r2SCAN run on orthorhombic MgAl₄ in #71 (remark: metallic, and in good metals electrons carry most of the heat) finished: Pugh's ratio B/G = 2.18, vl = 6.82 km s⁻¹, sound velocity vT (shear mode) = 3.64 km s⁻¹, average sound velocity = 4.07 km s⁻¹, Debye temperature (ΘD) = 470 K, κL,min = 1.2 W/mK
r2SCAN run on tetragonal In₂IrO₆ in #136 finished: Pugh's ratio B/G = 3.00, vl = 5.90 km s⁻¹, sound velocity vT (shear mode) = 2.83 km s⁻¹, average sound velocity = 3.19 km s⁻¹, Debye temperature (ΘD) = 411 K, κL,min = 1.2 W/mK